Conduction electrons in barium gallate in Ama2 was studied in r²SCAN + spin-orbit coupling, where its (PF/τ)_max (300 K) equals 2.6 ×10¹⁰ W/(m K² s), its (PF/τ)_max (600 K) equals 7.1 ×10¹⁰ W/(m K² s) and its (PF/τ)_max (900 K) equals 13 ×10¹⁰ W/(m K² s).
Conduction electrons in hexagonal barium zirconium selenide in P6₃/mmc was studied in r²SCAN + spin-orbit coupling (remark: The undoped crystal's own electrons and holes change the coefficient by 10 μV/K or more up to 10¹⁹ per cm³ at 300 K, up to 10²⁰ at 600 K and up to 10²⁰ at 900 K, and the second set's often at heavier doping and lower temperature too. Those values, of which some even have their sign reversed, hang on the gap, and on giving electrons and holes the same relaxation time. r2SCAN can close a real gap. HSE06 gives these bands a gap of 0.02 eV), where its (PF/τ)_max (300 K) equals 7.6 ×10¹⁰ W/(m K² s), its (PF/τ)_max (600 K) equals 20 ×10¹⁰ W/(m K² s) and its (PF/τ)_max (900 K) equals 27 ×10¹⁰ W/(m K² s).
Holes in Ba3SeS2 in Immm was studied in r²SCAN + spin-orbit coupling, where its (PF/τ)_max (300 K) equals 24 ×10¹⁰ W/(m K² s), its (PF/τ)_max (600 K) equals 49 ×10¹⁰ W/(m K² s) and its (PF/τ)_max (900 K) equals 66 ×10¹⁰ W/(m K² s).
Mobile holes (h⁺) in ordered Sr₀.₅Ca₀.₅O₂ in C2 was studied in HSE06 + spin-orbit coupling, where its peak τ-scaled power factor σS²/τ at 300 K under the constraint abs(S) ≥ 100 μV K⁻¹ equals 6.6 ×10¹⁰ W/(m K² s).
Holes in MgZnS2 in R3m was studied in HSE06 + spin-orbit coupling, where its (PF/τ)_max (300 K) equals 17 ×10¹⁰ W/(m K² s), its (PF/τ)_max (600 K) equals 48 ×10¹⁰ W/(m K² s) and its (PF/τ)_max (900 K) equals 78 ×10¹⁰ W/(m K² s).
Within r²SCAN + spin-orbit coupling, holes in Zr2N2S in P-3m1 (remark: The undoped crystal's own electrons and holes change the coefficient by 10 μV/K or more up to 10¹⁸ per cm³ at 900 K, and the second set's often at heavier doping and lower temperature too. Those values hang on the gap, and on giving electrons and holes the same relaxation time. r2SCAN usually makes a gap too narrow. HSE06 gives these bands a gap of 1.42 eV) is found to have a peak τ-scaled power factor σS²/τ at 600 K under the constraint abs(S) ≥ 100 μV K⁻¹ of 8.8 ×10¹⁰ W/(m K² s) and a peak τ-scaled power factor σS²/τ at 900 K under the constraint abs(S) ≥ 100 μV K⁻¹ of 20 ×10¹⁰ W/(m K² s).
Conduction electrons in Cu₂CdGeTe₃S in Cm was studied in HSE06 + spin-orbit coupling, where its (PF/τ)_max (300 K) equals 2.9 ×10¹⁰ W/(m K² s), its (PF/τ)_max (600 K) equals 10 ×10¹⁰ W/(m K² s) and its (PF/τ)_max (900 K) equals 19 ×10¹⁰ W/(m K² s).
Within r²SCAN + spin-orbit coupling, mobile holes (h⁺) in ordered Cd₀.₇₅Zn₀.₂₅O in Pmn2₁ (remark: The undoped crystal's own electrons and holes change the coefficient by 10 μV/K or more up to 10¹⁸ per cm³ at 300 K, up to 10¹⁹ at 600 K and up to 10²⁰ at 900 K, and the second set's often at heavier doping and lower temperature too. Those values, of which some even have their sign reversed, hang on the gap, and on giving electrons and holes the same relaxation time. r2SCAN usually makes a gap too narrow. HSE06 gives these bands a gap of 1.29 eV) is found to have a peak τ-scaled power factor σS²/τ at 300 K under the constraint abs(S) ≥ 100 μV K⁻¹ of 11 ×10¹⁰ W/(m K² s).
Mobile holes (h⁺) in zinc tin arsenide in P-4m2 was studied in r²SCAN + spin-orbit coupling (remark: The undoped crystal's own electrons and holes change the coefficient by 10 μV/K or more up to 10¹⁸ per cm³ at 300 K, up to 10¹⁹ at 600 K and up to 10²⁰ at 900 K, and the second set's often at heavier doping and lower temperature too. Those values, of which some even have their sign reversed, hang on the gap, and on giving electrons and holes the same relaxation time. r2SCAN usually makes a gap too narrow. HSE06 gives these bands a gap of 0.42 eV), where its peak τ-scaled power factor σS²/τ at 300 K under the constraint abs(S) ≥ 100 μV K⁻¹ equals 6.0 ×10¹⁰ W/(m K² s) and its peak τ-scaled power factor σS²/τ at 600 K under the constraint abs(S) ≥ 100 μV K⁻¹ equals 28 ×10¹⁰ W/(m K² s).
Mobile holes (h⁺) in Sr₃SnSe₄ in Pmm2 was studied in HSE06 + spin-orbit coupling, where its (PF/τ)_max (300 K) equals 4.6 ×10¹⁰ W/(m K² s), its (PF/τ)_max (600 K) equals 12 ×10¹⁰ W/(m K² s) and its (PF/τ)_max (900 K) equals 21 ×10¹⁰ W/(m K² s).
Conduction electrons in Ag₂ZrTe₃ in C2/m was studied in HSE06 + spin-orbit coupling, where its (PF/τ)_max (300 K) equals 11 ×10¹⁰ W/(m K² s), its (PF/τ)_max (600 K) equals 18 ×10¹⁰ W/(m K² s) and its (PF/τ)_max (900 K) equals 23 ×10¹⁰ W/(m K² s).
Within r²SCAN + spin-orbit coupling, mobile holes (h⁺) in molybdenum sulfide selenide in P-6m2 (remark: The undoped crystal's own electrons and holes change the coefficient by 10 μV/K or more up to 10¹⁸ per cm³ at 600 K and up to 10¹⁹ at 900 K, and the second set's often at heavier doping and lower temperature too. Those values hang on the gap, and on giving electrons and holes the same relaxation time. r2SCAN usually makes a gap too narrow. HSE06 gives these bands a gap of 0.97 eV) is found to have a (PF/τ)_max (300 K) of 7.1 ×10¹⁰ W/(m K² s), a (PF/τ)_max (600 K) of 18 ×10¹⁰ W/(m K² s) and a (PF/τ)_max (900 K) of 33 ×10¹⁰ W/(m K² s).
Conduction electrons in bixbyite indium(III) oxide in Ia-3 was studied in r²SCAN + spin-orbit coupling, where its (PF/τ)_max (300 K) equals 1.8 ×10¹⁰ W/(m K² s), its (PF/τ)_max (600 K) equals 5.1 ×10¹⁰ W/(m K² s) and its (PF/τ)_max (900 K) equals 9.2 ×10¹⁰ W/(m K² s).
Holes in Ba8HfTi7O24 in I4mm was studied in r²SCAN + spin-orbit coupling, where its (PF/τ)_max (300 K) equals 13 ×10¹⁰ W/(m K² s), its (PF/τ)_max (600 K) equals 25 ×10¹⁰ W/(m K² s) and its (PF/τ)_max (900 K) equals 33 ×10¹⁰ W/(m K² s).
Mobile holes (h⁺) in Ba₂Bi₂O₅ in P2₁/c was studied in r²SCAN + spin-orbit coupling, where its (PF/τ)_max (300 K) equals 9.1 ×10¹⁰ W/(m K² s), its (PF/τ)_max (600 K) equals 20 ×10¹⁰ W/(m K² s) and its (PF/τ)_max (900 K) equals 23 ×10¹⁰ W/(m K² s).
Within r²SCAN + spin-orbit coupling, conduction electrons in Mg₂HgCdS₄ in I-42m is found to have a (PF/τ)_max (300 K) of 1.9 ×10¹⁰ W/(m K² s), a (PF/τ)_max (600 K) of 5.1 ×10¹⁰ W/(m K² s) and a (PF/τ)_max (900 K) of 9.2 ×10¹⁰ W/(m K² s).